DFT (r2SCAN) predicts that TiO (titanium(II) oxide) (R-3) has a net moment of 0.17 μB/atom.
DFT (PBEsol) predicts that TlSr2NbO6 (P2_1/c) has an energy of formation of -2.44 eV/atom.
band alignment (HSE06, as a correction to r2SCAN+rVV10) gives the (01-15) surface plane of Ba3H2Si2O6 (R-3m) (against: Si) a barrier for electrons from silicon by HSE06 of 3.85 eV, a barrier for holes from silicon by HSE06 of 0.94 eV and a limiting barrier from silicon by HSE06 of 0.94 eV.
r2SCAN+rVV10 gives Cs3LaThSnS6 (P6_322) a volume of 31.4 Å³/atom.
r2SCAN+U predicts that Ti8O13 (R-3) has an energy of formation of -3.17 eV/atom.
r2SCAN+U predicts that Cu3Hf2Ta2O12 (Pn-3) has a density of 8.30 g/cm³ and an energy above competing phases of 12 meV/atom.
r2SCAN+U predicts that BeCo35O36 (Pm) has an energy of formation of -1.28 eV/atom.
r2SCAN+rVV10 predicts that ZnTeO3 (Pnma) has an energy of formation of -1.33 eV/atom. In experiments on ZnTeO3 (Pbca), the formation enthalpy is -717.4 kJ/mol (crystalline).
DFT (r2SCAN) predicts that Sc4VC4 (C2/m) has a shear modulus of 92 GPa and a Young's modulus of 226 GPa.
hybrid DFT (HSE06) predicts that WSiO5 (C2/c) has a calculated least direct gap of 3.88 eV.
DFT (r2SCAN) gives ordered Mg0.75Zn0.25Te (I-42m) a bulk modulus of 40 GPa.
RPBE gives the (11-21) surface plane of LaPdIn (P-62m) an adsorption energy of CH3 by RPBE of 0.66 eV.
DFT (r2SCAN) predicts that Ca3V2H4Si2O8 (P-1) has a density of 3.07 g/cm³, an energy above competing phases of 212 meV/atom and a cohesive energy of 5.16 eV/atom.
r2SCAN+D4 predicts that ScCl2 (scandium(II) chloride) (P6_3/mmc) has a volume of 22.4 Å³/atom.
DFT (r2SCAN) predicts that a neutral vacancy on the N sublattice (VN) in Be13C5N2 (Pnnm) (N-rich limit) has a defect formation energy of 5.42 eV.
G₀W₀@r2SCAN predicts that ordered K0.5Na0.5S2 (I-42d) has a calculated excess of the least direct gap over the band gap by G0W0, before the exciton of 0.09 eV.
r2SCAN with spin-orbit coupling predicts that In3Al7Sb10 (C222) has a valley splitting of the valence edge in r2SCAN of 0.000 meV.
DFT (r2SCAN) predicts that FeNiGa (P-3m1) has a volume of 11.9 Å³/atom.
DFT (PBEsol) predicts that Zr2Nb2C3As (P6_3/mmc) has a net moment of 0.00 μB/atom.
DFT (r2SCAN) predicts that Mn4Co5Si4 (P-43m) has an energy of formation of -0.26 eV/atom.
r2SCAN+U gives CsNaMnAs2O6 (P2_1) an energy of formation of -1.80 eV/atom.
DFT (r2SCAN) predicts that Mg2RhSb (F-43m) has an energy of formation of -0.28 eV/atom.
DFT (r2SCAN) gives Fe6CoAl (P4/mmm) (remark: 38% if the elements aren't told apart) a share of the equilibrium shape on its main form of face of 22 %.
DFT (r2SCAN) predicts that CsMg4B3N6 (Immm) has a density of 2.75 g/cm³, an energy above competing phases of 56 meV/atom and a cohesive energy of 4.90 eV/atom.